Calculated properties

| formula | space group | system | method | remark | result |
|---|---|---|---|---|---|
| Sr4Mg3Ag | P4/mmm | - | r²SCAN | - | heat of formation -0.09 eV atom⁻¹ |
| tetragonal GaPt6Ti | P4/mmm | neutral Ga on the Pt site (next to 2 Ga, 8 Pt and 2 Ti), relative to the pure elements, supercell of 32 atoms | vdW-DF3-opt1 | doubtful: it includes the strain energy of another functional's geometry | ΔE_f -0.27 eV |
| monoclinic manganese metagermanate | - | Ga substitutional on Ge, substituted fraction x = 1/8 | optB88-vdW | not the ground state | net spin magnetisation per cell 39 Bohr magnetons; largest on-site spin moment 4.530 Bohr magnetons |
| tetragonal Ag4Lu (100) surface | I4/m | 9.9 Å thick film | HSE | - | calculated band-gap energy 0.00 eV |
| monoclinic As3La5PSb | Cm | - | MACE-MPA-0 (machine-learned potential) | - | average volume per atom 30.4 Å³/atom |
| hexagonal Ga2Mg6Pt (10-10) surface | P-62m | 6.7 Å thick film | GGA-PBEsol | - | work function 4.08 eV |
| trigonal Al5N6Sc | P3m1 | neutral native N interstitial, cell size N_atoms = 48 | TASK | - | net spin magnetisation per cell 1 Bohr magnetons; largest on-site spin moment 0.384 Bohr magnetons |
| Pb5S4Te | Immm | (010) surface, 12.1 Å film | r²SCAN | - | surface formation energy 0.10 J m-2 |